Computed values

Formula  Symmetry  Functional  Activation energy of fluorine self-diffusion in the defect-free crystal from molecular dynamics with a DFT-corrected interatomic potential [eV]
HfCdTlF7  #63  PET-MAD corrected by r2SCAN, by classical dynamics  0.57